crystal; space group; system; method; remark; ⁴⁷Ti Fermi contact term a_iso [MHz]
rutile TiO2; P42/mnm; Al on Ti's site next to a vacancy of O, charge 0, spin 1/2, about C1 symmetry, nucleus: Ti with 6 O at 1.91 to 2.01 Å, 3.54 Å from the atom with the most spin; HSE06; "hardly checked against measurements for such a metal; much of the isotropic part may be the PAW potential's error; the orbital term is left out, and may be large"; -3.67